Simulation summary

[HSE06 ΔSCF on r2SCAN+rVV10 geometries] SiO₂(101) (α-cristobalite, single SiOH: 4.9 nm⁻²), Hf atom (in Cl3GeH2HfO3; bonded to O and 3 Cl, and to O of the surface) of the adsorbed product of the step Ge-O-H* + HfCl4 → Ge-O-HfCl3* + HCl (earlier: GeCl4 binds at O-H and loses Cl as HCl, then H2O replaces the grafted group's Cl with OH, releasing HCl (three times)), surface coverage 0.61 nm⁻² (remark: its lab check passed, but had no case like this; its calibration, in a metal, may not carry over; the product may have lower forms; less sure for a transition metal in a compound): Hf 4f7/2 XPS peak position on a binding-energy scale zeroed at the adsorbate-free surface's vacuum level and calibrated with one measured line = 23.12 eV
[r2SCAN+rVV10] an NbOI2-type monolayer of NbOCl2, at -2% strain along the halogen-bridged axis with the other axis held, uniform polarization reversal at fixed lattice (remark: not checked against measurements): switching barrier = 22.36 meV per 8-atom cell